Task: estimate the RPBE on r2SCAN geometries result for one impact of a neutral 25 eV Ar atom on mixed Cl/F-terminated Si(100)-(2×1) made by exchanging 6.8 Cl per nm² for F on dimers fully capped with one Cl per dimer atom (impinging normally, impact parameters 1.31 Å (Si, 2.5 Å below the top) and 0.63 Å (Si, 3.8 Å below the top), slab 0 K, at the peak-force instant for the projectile) (remark: not checked against measurements; one trajectory, not a mean).
Answer: potential energy relative to the slab at rest and the projectile at infinity 10.71 eV